- an O vacancy near the interface of HfO2/SiO2 on Si(110), 0.9 Å into the amorphous HfO2 from interface 2, the first interface of SiO2 with HfO2, total charge +1, reaction: H in the O vacancy → the vacancy + H on a nearby anion: HSE06 + transition-state theory with a kT/h prefactor (remark: one path at one site in one model; the products have a lower arrangement; not checked against measurements) common logarithm of the zero-point-corrected back-reaction rate in s⁻¹ at 125 °C -2.4, common logarithm of the zero-point-corrected back-reaction rate in s⁻¹ at 400 °C 4.1
- O vacancy near the o-Hf0.5Zr0.5O2(100)/a-SiO2 interface, 3.0 Å into the orthorhombic Hf0.5Zr0.5O2 from interface 1, total charge +2, reaction: H in the O vacancy + H on a nearby anion → the vacancy + H2: HISS + transition-state theory with a kT/h prefactor (remark: one path at one site in one model; not checked against measurements) common logarithm of the zero-point-corrected back-reaction rate in s⁻¹ at 125 °C 8.3, common logarithm of the zero-point-corrected back-reaction rate in s⁻¹ at 400 °C 10.4
- oxygen vacancy (V_O) close to the interface between amorphous HfO2 and amorphous SiO2 (model 2), 1.2 Å into the amorphous SiO2 from interface 1, total charge 0, reaction: Si-Si + HF → Si-F + H-Si: RPBE + transition-state theory with a kT/h prefactor (remark: one path at one site in one model; an end point may not be fully relaxed; may include a change elsewhere in the stack; the products have a lower arrangement; not checked against measurements) common logarithm of the zero-point-corrected back-reaction rate in s⁻¹ at 125 °C -6.4, common logarithm of the zero-point-corrected back-reaction rate in s⁻¹ at 400 °C 1.7
- regular Si-O bond near the interface of SiO2 on relaxed Si0.25Ge0.75(001), 0.4 Å into the Si0.25Ge0.75 from interface 1, total charge 0, reaction: Si-O + H2 → Si-H + H-O: r2SCAN + transition-state theory with a kT/h prefactor (remark: one path at one site in one model; the products have a lower arrangement; not checked against measurements) common logarithm of the zero-point-corrected back-reaction rate in s⁻¹ at 125 °C 3.9, common logarithm of the zero-point-corrected back-reaction rate in s⁻¹ at 400 °C 7.8
- oxygen vacancy (V_O) in the vicinity of the HfO2/GaN(0001) interface, 3.0 Å into the amorphous HfO2 from interface 1, the Ga face, (0001), of GaN against HfO2, total charge +1, reaction: H in the O vacancy → the vacancy + H on a nearby anion: r2SCAN + transition-state theory with a kT/h prefactor (remark: one path at one site in one model; the products have a lower arrangement; not checked against measurements) common logarithm of the zero-point-corrected back-reaction rate in s⁻¹ at 125 °C 10.5, common logarithm of the zero-point-corrected back-reaction rate in s⁻¹ at 400 °C 11.7
- a Ga dangling bond (backed by three N) near the interface of Si3N4 on the polar faces of Al0.25Ga0.75N, 0.6 Å into the Al0.25Ga0.75N from interface 1, the metal face, (0001), of Al0.25Ga0.75N against Si3N4, total charge 0, reaction: Ga-H → bare Ga + H on a nearby anion: HSE06 + transition-state theory with a kT/h prefactor (remark: one path at one site in one model; a route with other bond changes is lower; the products have a lower arrangement; not checked against measurements) common logarithm of the zero-point-corrected back-reaction rate in s⁻¹ at 125 °C 2.7, common logarithm of the zero-point-corrected back-reaction rate in s⁻¹ at 400 °C 7.1
- SiO2/Si0.75Ge0.25(110) strained to Si, Si dangling bond (backed by three Si, a centre of the Pb family) near the interface, 0.7 Å into the Si0.75Ge0.25 from interface 2, total charge 0, reaction: Si-H + HF → Si-F + H2: HSE06 + transition-state theory with a kT/h prefactor (remark: one path at one site in one model; an end point may not be fully relaxed; the products have a lower arrangement; not checked against measurements) common logarithm of the zero-point-corrected back-reaction rate in s⁻¹ at 125 °C -2.8, common logarithm of the zero-point-corrected back-reaction rate in s⁻¹ at 400 °C 3.9
- a Si dangling bond (backed by three Si) near the interface of Al2O3 on Si(001), 0.9 Å into the Si from interface 1, the upper (001) face of Si against Al2O3, total charge -1, reaction: Si-H + H in a bond of the channel → bare Si + H2: HISS + transition-state theory with a kT/h prefactor (remark: one path at one site in one model; the atom ends bonded to another, not bare; the bonds that change differ from those named; the products have a lower arrangement; the same calculation in HSE06 missed its lab check) common logarithm of the zero-point-corrected back-reaction rate in s⁻¹ at 125 °C -2.2, common logarithm of the zero-point-corrected back-reaction rate in s⁻¹ at 400 °C 4.2